| crystal | case | theory | remark | result |
|---|---|---|---|---|
| Ge(001)/NiGe(001) heterointerface with As atoms occupying Ge sites | impurity sheet density 1.03×10¹⁴ cm⁻² | HSE06 hybrid DFT | the Fermi level reaches a band edge; an idealized interface; the same calculation in r2SCAN failed its lab check | electron barrier 0.64 eV; hole barrier 0.10 eV |
| CdZnO (Cd content 12.5%)/ZnO, pseudomorphic on ZnO(0001) | - | HSE06 + spin-orbit coupling | this method failed a lab check: barrier for holes | hole barrier from the first layer into the second 0.075 eV |
| RuB2(110)/Pb2ZrTiO6(100) [perovskite (110)] interface | - | r2SCAN+rVV10 with HSE06 band edges | this method failed a lab check: a barrier's change between two metals on one substrate | hole barrier 2.39 eV |
| Ru(10-11)/TaON(100) interface | - | r2SCAN+rVV10 | - | shortest distance across 1.99 Å; interface dipole -0.39 eV |